Simulation summary

MoCoIrGe in F-43m, #216 was studied in OFR2, where its cell volume per atom equals 13.2 Å³ per atom. AgPdSn in F-43m, #216 was studied in rSCAN, where its cell volume per atom equals 20.6 Å³ per atom.